## chalcopyrite magnesium silicon diphosphide, substitutional aluminum on the magnesium site (Al(Mg)), Δμ at the growth limit of lowest defect ΔHf
r2SCAN with HSE06 band edges results
remark: further charges may be stable
E_form at the VBM (q = +1): -0.96 eV
E_form at the VBM (q = 0): 0.99 eV

## InAl2As3 (Cc), As vacancy, site 4a at 0.14 0.09 0.39
r2SCAN+rVV10 with HSE06 band edges results
N_unpaired (q = +1): 0.00
N_unpaired (q = 0): 1
N_unpaired (q = -1): 0.00
N_unpaired (q = -2): 1
N_unpaired (q = -3): 0.00

## B2 ruthenium monoaluminide (Pm-3m), gallium dissolved at low concentration
DFT-r2SCAN results
remark: it replaces Al
solution energy at the solubility limit: -0.01 eV
volume difference relative to the pure host: 0.4 Å³ per solute atom
strongest impurity–vacancy binding energy (vacancy on a neighbouring site): 0.15 eV

## PuPt(001) surface (Cmcm), PuPt-terminated, with PuPt beneath
DFT-r2SCAN results
surface formation energy: 1.30 J m-2

## delta-AuSn, indium dissolved at low concentration
DFT-r2SCAN results
remark: it replaces Sn
solution energy at the solubility limit: -0.04 eV
volume difference relative to the pure host: -2.0 Å³ per solute atom

## CsTmZnTe3 (Cmcm), Al on Zn's site, in the growth that favours it most
r2SCAN+rVV10 with HSE06 band edges results
defect formation energy with EF halfway between the VBM and CBM: 0.19 eV

## SrLaAuTe2S(011) surface (Cmcm), terminated by Au (out of AuTe), with Te (out of AuTe) and S beneath
r2SCAN+rVV10 results
surface formation energy: 0.53 J m-2

## silver(II) fluorosulfate(100) surface (P21/c), O-terminated, with SO beneath, from the bulk band edges
DFT-HSE06 results
electron affinity (EA): 7.65 eV

## BaSr2O3 (P-3m1), substitutional nitrogen on the oxygen site (N(O)), 2d site at (1/3, 2/3, 0.82)
DFT-HSE06 results
(0/−) CTL above the VBM: 2.52 eV
(0/−) CTL below the CBM: 1.64 eV

## SrPt5 (P6/mmm), (10-11) surface, ending in half a plane of Pt over Pt and SrPt2
DFT-r2SCAN results
change in distance of the outermost Pt atoms from the slab midplane on relaxation: -0.16 Å

## Y2CoRu3(0001) surface (R-3m), terminated by half a plane of Co, with Y beneath
DFT-r2SCAN results
surface formation energy: 1.83 J m-2

## Ba2ZnGe2OS6(201) surface (P-421m), S-terminated, with S, S and Ge beneath
DFT-r2SCAN results
ESS − EV (filled surface states): 0.94 eV
isotropic part of the surface stress tensor (positive for tension): 0.2 N/m